First-principles data

With DFT-LDA, we obtain for Sc2Y3SiTe5 (C2/m, no. 12) (-0.8% (010) biaxial strain) a density of states within about 0.4 eV of the Fermi level of 0.305 states/eV per atom.